Calculated properties

Task: estimate the transition-state theory with Eckart tunneling on ωB97M-V//ωB97X-D3(BJ) result for the gas-phase abstraction Ir(EtCp)(CO)2 + Cl → Ir(cyclo[C(CH2CH2)CHCHCHCH])(CO)2 + HCl (remark: not checked against measurements; the pair may be trapped as a complex).
Answer: log10 of the high-pressure-limit rate constant (cm³ molecule⁻¹ s⁻¹) at 100 °C -10.7, log10 of the high-pressure-limit rate constant (cm³ molecule⁻¹ s⁻¹) at 200 °C -10.9, log10 of the high-pressure-limit rate constant (cm³ molecule⁻¹ s⁻¹) at 300 °C -11.1 and log10 of the high-pressure-limit rate constant (cm³ molecule⁻¹ s⁻¹) at 400 °C -11.2

Task: estimate the r2SCAN on r2SCAN+rVV10 geometries result for intact adsorbed acetic acid on pristine bixbyite-type In2O3(111) (coverage 0.56 per nm²) (remark: at best metastable, as a reacted form is lower).
Answer: change in vacuum level on adsorption (after minus before) 0.20 eV

Q: What does HSE06 ΔSCF on r2SCAN+rVV10 geometries give for a Si atom (bonded to 3 C and N) of intact adsorbed SiMe3(NMe2) on pristine β-Si3N4(10-10) (coverage 0.76 per nm²) (remark: its lab check passed, but had no case like this; a bond of the surface opens)?
A: The EB(Si 2p3/2) (adsorbate-free surface E_vac = 0, calibrated to one experimental line) is 107.25 eV and the EB(Si 2p3/2) − EB(substrate Si 2p3/2) is -0.19 eV.

Q: What does optB88-vdW//rev-vdW-DF2 give for AlCl2F(ads) → AlCl2(ads) + F(ads) on Al-terminated NiAl(100) (remark: this method puts whole depositions too far uphill)?
A: The energy change of the surface reaction, each species adsorbed on its own is 0.14 eV.

Task: estimate the r2SCAN+rVV10 result for a Si dangling bond with mixed back-bonding (two O, one Si) near SiO2-covered Si(111) (1.4 Å into the amorphous SiO2 from interface 1, total charge 0, reaction: Si• + HF → Si-F + H) (remark: one path at one site in one model; the released atom ends up bonded, not free; not checked against measurements).
Answer: initial-state energy, EIS, with the lone neutral dangling bond and HF in the gas phase as the energy zero -0.36 eV and TS energy referenced to the separated reactants, neutral dangling bond and gas-phase HF -0.25 eV

Q: What does rev-vdW-DF2 give for the band of the up-and-down vibration of H bonded to three Mo (mixed with the in-plane vibration of H bonded to three Mo; 3 modes per cell) at the reacting site after the step SiH2* → SiH* + H* (earlier: SiH4 dissociates at its bond to H, then the fragment gives H to the face) on bare molybdenum (110) substrate (1.1 nm² cell) (remark: not checked against measurements; the product may have lower forms)?
A: The integrated IR absorption intensity per cell, polarised along the surface normal is 0.2 km/mol.

Q: What does harmonic transition-state theory on optB88-vdW//rev-vdW-DF2 give for the elementary step MoO2Cl2* → MoO2Cl* + Cl* on tetragonal MoSi2(112) (Si termination) with CH3 pre-adsorbed at 6.5 per nm² (1.24 nm² cell) (remark: the same calculation in rev-vdW-DF2 missed its lab check on clean surfaces' barriers; the layer has a lower arrangement that the search missed; the surface itself rearranges; the layer rearranges into a higher form than its reference, and a lower one may exist; may include a further rebuilding of the surface; may be too fast, as any rise to the separated fragments isn't counted)?
A: The log10 of the reactive uptake coefficient at 300 °C, excluding site blocking by the layer is 0.0.

Q: What does PBEsol on HSE06 geometries give for a C–C defect pair (C(Al)–C(O)) in alpha-alumina (No. 167) (charge 0, spin 1/2, about C1 symmetry, nucleus: Al with 5 O at 1.83 to 1.98 Å and 1 C at 2.23 Å, 2.23 Å from the atom with the most spin)?
A: The ²⁷Al nuclear quadrupole coupling constant (NQCC) is 2.95 MHz and the integrated spin magnetization in the atom's Voronoi volume is 0.025 electrons.

Task: estimate the PBEsol on HSE06 geometries result for a Ga–N defect pair (Ga(Zr)–N(O)) in m-zirconia (charge +3, spin 1/2, on the O site with 3 Zr at a mean 2.09 Å, about C1 symmetry, nucleus: O with 1 N at 1.35 Å and 2 Zr at 2.19 to 2.31 Å, 1.35 Å from the atom with the most spin).
Answer: a_iso(¹⁷O) -6.62 MHz, ¹⁷O anisotropic hfi parameter (A∥ − a)/2 -21.7 MHz, ¹⁷O NQCC -11.9 MHz and integrated spin magnetization in the atom's Voronoi volume 0.128 electrons

Q: What does DD-PBE0 on HSE06 geometries give for N on P's site next to O on P's site in zinc-blende InP (F-43m) (charge 0, spin 1/2, about Cs symmetry, nucleus: P with 4 In at 2.55 to 2.63 Å, 2.63 Å from the atom with the most spin, mean of 2 alike) (remark: the isotropic part lacks core polarization)?
A: The ³¹P isotropic hyperfine interaction a_iso is 155 MHz and the ³¹P dipolar HFC A_dip (A∥ = A_iso + 2A_dip) is 20.5 MHz.

Q: What does r2SCAN on HSE06 geometries give for a W-for-Hf substitution in hafnium oxide (No. 29) (charge -2, spin 1, about C1 symmetry, nucleus: Hf with 7 O at 2.04 to 2.30 Å and 1 W at 2.88 Å, 2.88 Å from the atom with the most spin) (remark: hardly checked against measurements for such a metal; this charge is never the stable one; the electron may be partly the host's own; the isotropic part lacks core polarization)?
A: The isotropic component of the ¹⁷⁷Hf hyperfine tensor is -8.66 MHz and the dipolar ¹⁷⁷Hf hyperfine coupling constant T (A∥ = a_iso + 2T) is -0.68 MHz.

Task: estimate the r2SCAN with HSE06 band edges result for an Ir-for-B substitution in cubic boron arsenide (in the growth that favours it most, with chemical potentials relative to the elements of -1.97 eV for Ir and -0.24 eV for B) (remark: not checked against measurements).
Answer: formation energy at the VBM for charge state +2 3.79 eV, formation energy at the VBM for charge state +1 3.94 eV, formation energy at the VBM for charge state 0 4.75 eV, formation energy at the VBM for charge state -1 6.29 eV, formation energy at the VBM for charge state -2 8.66 eV and defect formation energy E^f for a mid-gap Fermi level 4.75 eV

Task: estimate the ωB97M-V//r2SCAN+rVV10 result for the reaction O-H* + Cr(acac)3 → O-Cr(acac)2* + Hacac (first ligand exchange) on OH-terminated α-cristobalite SiO2(101), 4.9 single SiOH/nm² (1.63 nm² cell) (remark: not checked against measurements).
Answer: desorption energy of the gaseous product 1.53 eV

Q: What does hybrid DFT (HSE06) give for a regular Si atom (as a self-trapping site) near the interface of SiO2 on Si3N4 (5.4 Å into the amorphous Si3N4 from interface 1, at a site bonded to 4 N) (remark: one site in one model; the carrier is trapped on other atoms nearby; not converged with the cell's size; this method missed its lab check)?
A: The effective correlation energy U_eff at charge state -1 is 0.72 eV.

Q: What does rev-vdW-DF2 give for IrH(PF3)4* dissociation to Ir(PF3)4* + H* on P/Ir(111) with 5.0 P atoms/nm² (1.61 nm² cell) (remark: this method puts whole depositions too far uphill)?
A: The energy change of the surface reaction, each species adsorbed on its own is -0.42 eV.

Q: What does transition-state theory with Eckart tunneling on ωB97M-V//ωB97X-D3(BJ) give for the gas-phase oxidative addition Ru(CH2CHCHCH2)(CO)2 + CH3OH → RuH(CH2CHCHCH2)(CH3O)(CO)2 (remark: this method missed its lab check on rates; part of the path wasn't followed, so the barrier may be higher; may be far slower at low pressure)?
A: The log₁₀ reaction probability per collision (100 °C, high-pressure limit) is -17.4, the log₁₀ reaction probability per collision (200 °C, high-pressure limit) is -15.0, the log₁₀ reaction probability per collision (300 °C, high-pressure limit) is -13.4 and the log₁₀ reaction probability per collision (400 °C, high-pressure limit) is -12.2.

Q: What does DFT (r2SCAN) give for the Al_W-O_i pair in tungsten (No. 229) (108-site supercell, 4.28 Å apart, sharing 1 host neighbour, O beside 4 W)?
A: The change in relaxation volume upon pair formation is 0.0 Å³, the maximum host-atom displacement is 0.21 Å, the Bader charge on Al is 1.59 e, the closest Al-W contact is 2.77 Å, the displacement of Al from the ideal lattice site is 0.00 Å and the Bader charge on O is -1.27 e.

Q: What does binary-encounter-Bethe (BEB) theory on G0W0 levels//ωB97X-D3(BJ) give for gaseous ReCl5 (name: rhenium pentachloride) (remark: not checked against measurements)?
A: The Maxwell-averaged electron ionisation rate coefficient ⟨σv⟩ at Te = 2 eV is 4.7e-16 m³/s, the Maxwell-averaged electron ionisation rate coefficient ⟨σv⟩ at Te = 3 eV is 4.3e-15 m³/s, the Maxwell-averaged electron ionisation rate coefficient ⟨σv⟩ at Te = 5 eV is 3e-14 m³/s and the Maxwell-averaged electron ionisation rate coefficient ⟨σv⟩ at Te = 10 eV is 1.6e-13 m³/s.

Task: estimate the DFT (LDA) result for an NbOI2-type monolayer of NbOF2 (in a form with the cell's two metals shifted opposite ways, on its own relaxed lattice) (remark: not checked against measurements; rough, as the gap is nearly or fully closed; it has no polar well).
Answer: energy relative to the polar phase -4.48 meV per 8-atom cell

Q: What does DFT (r2SCAN) give for palladium interstitial in amorphous HfO2 (Fermi level at mid-gap) (remark: not checked against measurements; a learned potential made the glass)?
A: The most stable charge state is 0.00 e.

Q: What does PBE0-D3(BJ)//ωB97X-D3(BJ) give for the gas-phase ion-pair formation e⁻ + LaCl2(OtBu) → LaCl(OtBu)⁺ + Cl⁻ + e⁻ (remark: not checked against measurements)?
A: The thermodynamic threshold (T = 0 K) is 6.90 eV.

Q: What does ωB97X-D3(BJ) give for the product-side complex on the gas-phase ligand-exchange pathway from WH3(O)F + AlH3 to WH4(O) + AlH2F (singlet)?
A: The entropy difference ΔS vs. free reactants (298 K, 1 bar) is -152.1 J/(mol K), the bond length d_W–Al of the additional bond between the two reacting species is 2.73 Å, the W-Al MBO (additional reactant–reactant bond) is 0.24, the bond length d_W–H of the additional bond between the two reacting species is 1.81 Å, the W-H MBO (additional reactant–reactant bond) is 0.63 and the bond length d_O–Al of the additional bond between the two reacting species is 1.85 Å.

Q: What does r2SCAN+rVV10 give for the (0001) surface of Bi2Se3 (R-3m) (tetradymite structure, 19.6 Å slab, relaxed in the 1×1 cell, cut between atomic planes 2.80 Å apart, with Se outermost on both sides, for the outermost Se atom)?
A: The out-of-plane displacement Δz from the bulk site (positive outward) is 0.00 Å, the magnitude of the lateral shift from the unrelaxed bulk position is 0.00 Å, the partial charge from Bader analysis is -0.66 e and the closest Se-Bi contact is 2.851 Å.

Task: estimate the DFT (r2SCAN) result for a Ge dangling bond (backed by two Ge and one O) near the interface of Al2O3 on Ge(001) (0.3 Å into the Ge from interface 2, the lower (001) face of Ge against Al2O3, total charge 0, reaction: Ge-H → H in one of that atom's back bonds) (remark: one path at one site in one model; not checked against measurements).
Answer: Ea,fwd 0.96 eV

Task: estimate the RPBE ΔSCF on r2SCAN+rVV10 geometries result for a surface Ti atom (bonded to H and 5 N; 0.1 Å above the adsorbate-free surface's top heavy atom) beside the adsorbed product of the step BH3 → BH2* + H* on bare TiN(100) surface (coverage 0.86 per nm²) (remark: its lab check passed, but had no case like this; the product may have lower forms).
Answer: EB(Ti 2p3/2) − EB(substrate Ti 2p3/2) 0.14 eV

Task: estimate the rev-vdW-DF2 result for an ordered monolayer of the silanetriol C12H12O3Si (O-H* + R-Si(OH)3 → O-Si(OH)2R* + H2O, R = biphenyl-4-yl) on 4H-SiC(0001), with one OH on each top Si atom (remark: not checked against measurements; on the hexagonally stacked one of this polytype's two terraces; the silanes aren't cross-linked; a small difference, which magnifies errors; at one density or more, a packing that reacted further is lower, so the layer may not last).
Answer: ΔE per added molecule (4.07 → 4.88 molecules/nm², ΔE < 0 favorable) 4.7 eV

Task: estimate the r2SCAN+rVV10 result for Hf0.5Zr0.5O2 (polar orthorhombic, Pca2_1) co-doped with Ga on 3.12% and Sc on 3.12% of cation sites, with charge-compensating vacancies on 1.56% of the O sublattice (stress-free, one quasi-random Hf15Zr15GaScO63 cell).
Answer: tr(ε^S)/3 (static, relative) 23.2, static dielectric constant for E ∥ a (long axis), clamped cell 20.3, ε22(0), electronic plus ionic, at fixed strain 24.2 and static dielectric constant parallel to the polarization axis c at constant strain 25.3

Q: What does LAK on r2SCAN geometries give for an O atom (bonded to 3 In and 1 Zn; 4.00 Å from the defect) at interstitial H (charge +1; as a hydroxyl; nearest metals In at 2.5 Å, In at 2.6 Å, Ga at 2.6 Å, Zn at 2.7 Å and In at 2.7 Å) in amorphous In-Ga-Zn oxide (In:Ga:Zn = 2:1:3) (remark: such values missed their lab check; a learned potential made the glass)?
A: The ¹⁷O quadrupolar coupling constant C_Q is 2.20 MHz.

Q: What does DFT (r2SCAN) give for a missing nitrogen atom with 2 added hydrogen atoms near the GaN(0001)/Al2O3 interface (0.9 Å into the GaN from interface 2, the N face, (000-1), of GaN against Al2O3) (remark: one site in one model; not checked against measurements)?
A: The energy released on binding 2 free H atoms at constant charge +2 is 4.98 eV, the energy released on binding 2 free H atoms at constant charge +1 is 3.90 eV, the energy released on binding 2 free H atoms at constant charge 0 is 4.15 eV, the energy released on binding 2 free H atoms at constant charge -1 is 4.82 eV, the Eb relative to 2 isolated H atoms (Eb > 0 if bound), EF at midgap of GaN is 4.85 eV and the Eb(2 H), free-atom reference, positive if bound, EF at EC(GaN) is 3.90 eV.

Task: estimate the HISS result for interstitial Si in diamond cubic Si (Fd-3m) (net spin 0 μB at charge +2 and 1 μB at charge +1) (remark: one charge is never the lowest (negative U); from an extrapolated curve; such barriers missed their lab check, and real ones can be far lower).
Answer: electron capture barrier Eb (classical, CCD, initial charge state q = +2) 0.15 eV, non-radiative electron-capture barrier by Marcus theory, starting from charge state +2 0.03 eV and Marcus hole-capture barrier, q = +1 0.16 eV

Task: estimate the DFT (r2SCAN) result for Zr on Y's site next to Zr on Y's site in cubic Y2O3 (Ia-3) (charge 0, on the Y site with 6 O at 2.25 to 2.33 Å).
Answer: Bader charge on a single O atom at 1.3 Å from the defect centre -1.42 e, Bader charge on a single O atom at 2.6 Å from the defect centre -1.44 e, mean Bader charge per atom for 2 O atoms lying 2.8 Å from the defect center -1.44 e, mean Bader charge per atom for 3 O atoms lying 2.9 Å from the defect center -1.44 e, Bader charge on a single Y atom at 3.0 Å from the defect centre 2.20 e and Bader charge on a single O atom at 3.3 Å from the defect centre -1.45 e

Q: What does HSE06 on r2SCAN geometries give for an In atom (bonded to 6 O; 3.69 Å from the defect) at an O vacancy with one H 2.8 Å away (charge -1; as H on metal; the missing O was bonded to 3 In; the metals nearest to the vacant site are In at 1.6 Å, In at 1.8 Å, In at 2.3 Å, In at 3.2 Å and Ga at 3.6 Å) in a-InGaZnO (In:Ga:Zn = 3:1:1) (remark: such values missed their lab check, which had only other elements; a learned potential made the glass; it may ionize in a larger cell; metals trap two of the electrons, and in HSE06 such forms are almost never as stable as charge +1)?
A: The ¹¹⁵In nuclear quadrupole coupling constant (C_Q) is -289 MHz.